Computed values

At the HSE06 level, monoclinic cesium thallium lead oxide (Cs3TlPb4O6) in P2_1/m shows a calculated direct gap Eg^dir of 3.21 eV, a calculated band-gap energy (incl. SOC) of 3.09 eV, a volumetric mass density of 6.40 g/cm3 and an energy above the convex hull of competing phases of 0 meV per atom.

At the r2SCAN level, rhombohedral scandium aluminum boride (ScAl2B4) in R-3m shows a volumetric mass density of 3.28 g/cm3, an energy above the convex hull of competing phases of 61 meV per atom, a cohesive energy of the solid of 5.54 eV per atom and a DOS at the Fermi level of 0.17 per eV per atom.